Task: estimate the r2SCAN result for a Ga atom (bonded to 4 O; 3.47 Å from the defect) at interstitial H (charge +1; as a hydroxyl; nearest metals Ga at 2.4 Å, Zn at 2.5 Å, Ga at 2.6 Å, Ga at 3.0 Å and Ga at 3.1 Å) in non-crystalline Ga-Zn oxide of metal composition Ga:Zn = 2:1 (remark: such values missed their lab check; a learned potential made the glass).
Answer: quadrupole coupling C_Q of ⁷¹Ga -15.6 MHz and field-gradient asymmetry η 0.27

Q: What does r2SCAN give for a Ga atom (bonded to 4 O; 3.35 Å from the defect) at an O vacancy holding one H (charge -1; as H on metal; the missing O was bonded to 3 Ga; nearest metals Ga at 1.6 Å, Ga at 1.9 Å, Ga at 2.1 Å, Ga at 3.2 Å and Ga at 3.4 Å) in amorphous-phase Ga2O3 (remark: such values missed their lab check; a learned potential made the glass; metals trap two of the electrons)?
A: The quadrupole coupling C_Q of ⁷¹Ga is 12.2 MHz and the field-gradient asymmetry η is 0.72.

Q: What does r2SCAN give for a Ga atom (bonded to 4 O; to 5 O without the defect; 2.52 Å from the defect) at an O vacancy (charge +2; the missing O was bonded to 1 In and 2 Ga; nearest metals Ga at 2.4 Å, In at 2.5 Å, Ga at 2.5 Å, In at 3.1 Å and Ga at 3.6 Å) in non-crystalline In-Ga oxide of metal composition In:Ga = 1:2 (remark: such values missed their lab check; a learned potential made the glass; includes a lasting rearrangement of the glass; the sign means little, as η is near 1)?
A: The quadrupole coupling C_Q of ⁷¹Ga is 13.7 MHz and the field-gradient asymmetry η is 0.94.

Q: What does HSE06 on r²SCAN geometries give for a Ga atom (bonded to 4 O at 1.82 to 1.88 Å) (the higher in coupling of 2 such) in non-crystalline In-Ga oxide of metal composition In:Ga = 1:5 (defect-free, quenched sample 5) (remark: such values missed their lab check; a learned potential made the glass)?
A: The quadrupole coupling C_Q of ⁷¹Ga is 15.9 MHz.

Task: estimate the r2SCAN result for a Ga atom (bonded to 4 O; 2.79 Å from the defect) at interstitial H (charge -1; as a hydroxyl; nearest metals Ga at 2.5 Å, Ga at 2.8 Å, Ga at 2.8 Å, Ga at 2.8 Å and Zn at 3.2 Å) in non-crystalline Ga-Zn oxide of metal composition Ga:Zn = 5:1 (remark: such values missed their lab check; a learned potential made the glass; metals trap two of the electrons).
Answer: quadrupole coupling C_Q of ⁷¹Ga 12.8 MHz and field-gradient asymmetry η 0.77

Q: What does r2SCAN give for a Ga atom (bonded to 4 O at 1.81 to 1.89 Å) (the lower in coupling of 2 such) in non-crystalline Ga-Zn oxide of metal composition Ga:Zn = 1:1 (defect-free, quenched sample 6) (remark: such values missed their lab check; a learned potential made the glass)?
A: The quadrupole coupling C_Q of ⁷¹Ga is -20.7 MHz and the field-gradient asymmetry η is 0.27.